First-principles data

| crystal | space group | method | result |
|---|---|---|---|
| monoclinic C2H5ClN6PbS | P2_1/c, no. 14 | r2SCAN+rVV10 shifted to the HSE06 gap | RI at 589 nm (close to the ab-plane normal) 1.97; RI at 589 nm (vibration direction 5° from a) 2.05; refractive index at 589 nm for light polarized along b 2.08 |
| monoclinic Sc(OH)2Cl | P2_1/m, no. 11 | r2SCAN+rVV10 shifted to the HSE06 gap | RI at 589 nm (vibration direction 25° from a) 1.85; refractive index at 589 nm for light polarized along b 1.95; 589 nm refractive index for polarization 12° off the c-axis 1.97 |